Calculated properties

Q: What does r²SCAN give for AlRu4Ti2Hf (Pmmm)?
A: The S-wave velocity of the polycrystalline material is 3.318 km s⁻¹ and the θD from elastic constants is 449.1 K.

Q: What does PET-OMat-S (machine-learned potential) give for Al10As5P3Sb2 (Pm)?
A: The S-wave velocity of the polycrystalline material is 2.895 km s⁻¹ and the θD from elastic constants is 360.0 K.

Q: What does MACE-MPA-0 (machine-learned potential) give for Sn2SO3 (R-3m)?
A: The S-wave velocity of the polycrystalline material is 2.567 km s⁻¹ and the θD from elastic constants is 330.4 K.

Q: What does PET-MAD-S 1.6 (machine-learned potential) give for Cd3BeTe3Se (R3m)?
A: The S-wave velocity of the polycrystalline material is 1.820 km s⁻¹ and the θD from elastic constants is 195.3 K.

Task: estimate the HSE06 result for Mn8Be6Si6O24SeS (P23) (remark: not the ground state).
Answer: S-wave velocity of the polycrystalline material 3.824 km s⁻¹ and θD from elastic constants 549.4 K

Q: What does GGA-PBEsol give for PtRh2Mn3 (P-3m1)?
A: The S-wave velocity of the polycrystalline material is 2.802 km s⁻¹ and the θD from elastic constants is 389.0 K.

Q: What does GGA-PBEsol give for Sr2Ni4Mg5Zn (Cmmm)?
A: The S-wave velocity of the polycrystalline material is 2.664 km s⁻¹ and the θD from elastic constants is 328.6 K.

Q: What does GGA-PBEsol give for La8P4Se2S (C2/m)?
A: The S-wave velocity of the polycrystalline material is 2.613 km s⁻¹ and the θD from elastic constants is 285.1 K.

Task: estimate the GGA-PBEsol result for Cs4ClF3 (Pm-3m).
Answer: S-wave velocity of the polycrystalline material 1.454 km s⁻¹ and θD from elastic constants 153.8 K

Q: What does r²SCAN give for Cs2KRbCa4Bi4 (I4mm)?
A: The S-wave velocity of the polycrystalline material is 1.381 km s⁻¹ and the θD from elastic constants is 130.0 K.

Q: What does PET-OMAD-S (machine-learned potential) give for ordered Cd0.125Hg0.375Mg0.5S0.25Se0.75 (Cm)?
A: The S-wave velocity of the polycrystalline material is 1.576 km s⁻¹ and the θD from elastic constants is 177.7 K.

Q: What does GGA-PBEsol give for ordered Mg0.2Cd0.4Hg0.4S (Imm2)?
A: The S-wave velocity of the polycrystalline material is 1.754 km s⁻¹ and the θD from elastic constants is 202.7 K.